Simulation summary

Q: What does r2SCAN give for the N-H pair (N$_\text{O}$–H$_\text{i}$) in bixbyite yttrium(III) oxide (charge 0, C1 symmetry, local vibrational mode: the highest of 3, mainly a stretch of N-H)?
A: The anharmonic fundamental wavenumber without mode coupling is 3127 cm^-1, the first-overtone band position including anharmonicity is 6099 cm^-1, the anharmonic fundamental frequency with H replaced by D is 2314 cm^-1, the frequency ratio r = ω_H/ω$_D$ including anharmonicity is 1.351 and the relative anharmonic correction to the harmonic frequency is -4.6 %.

Q: What does r2SCAN give for S on Ge's site next to interstitial H in diamond-cubic Ge (Fd-3m) (at the measured lattice, charge +1, C3v symmetry, local vibrational mode: the highest of 3, mainly a stretch of Ge-H) (remark: the cell may be too small)?
A: The anharmonic fundamental wavenumber without mode coupling is 2024 cm^-1, the first-overtone band position including anharmonicity is 3938 cm^-1, the anharmonic fundamental frequency with H replaced by D is 1462 cm^-1, the frequency ratio r = ω_H/ω$_D$ including anharmonicity is 1.384 and the relative anharmonic correction to the harmonic frequency is -4.9 %.